Calculated properties

Task: estimate the transition-state theory on rev-vdW-DF2//r²SCAN+rVV10 result for the reaction O-WF5* + H2O2 → O-WF4(OOH)* + HF (co-reactant's ligand exchange; following O-H* + WF6 → O-WF5* + HF; the grafted W is bonded to one O of the surface) on α-cristobalite SiO2(101) with 4.9 single Si-OH groups per nm² (1.63 nm² surface cell) (remark: r2SCAN+rVV10 missed its lab check on barriers; a lower path may exist; the products lie above the transition state).
Answer: log10 of the number of barrier crossings per second per free site from the gas at 1 Torr, 100 °C -3.0, log10 of the number of barrier crossings per second per free site from the gas at 1 Torr, 200 °C -2.5, log10 of the number of barrier crossings per second per free site from the gas at 1 Torr, 300 °C -2.2, log10 of the number of barrier crossings per second per free site from the gas at 1 Torr, 400 °C -2.0, common logarithm of the rate constant in s⁻¹ for the adsorbed reactant to cross the barrier at 100 °C -0.2 and common logarithm of the rate constant in s⁻¹ for the adsorbed reactant to cross the barrier at 200 °C 2.0

Q: What does transition-state theory on ωB97M-V//r²SCAN+rVV10 give for the etch step (*Si)2(*SiF)SiF + HF(g) → (*Si)2SiF2 + *SiHF (HF breaking the Si-Si dimer bond) on Si(100)-(2×1), with one F on each dimer atom (1.18 nm² cell) (remark: r2SCAN+rVV10 missed its lab check on barriers)?
A: The common logarithm of the reaction frequency per free site in s⁻¹ at 25 °C, gas supplied at 1 Torr is -17.7, the common logarithm of the reaction frequency per free site in s⁻¹ at 250 °C, gas supplied at 1 Torr is -8.8, the common logarithm of the reaction frequency per free site in s⁻¹ at 600 °C, gas supplied at 1 Torr is -3.9, the lg(k/s⁻¹) at 25 °C, reactant already adsorbed is -12.8, the lg(k/s⁻¹) at 250 °C, reactant already adsorbed is -1.9 and the lg(k/s⁻¹) at 600 °C, reactant already adsorbed is 3.9.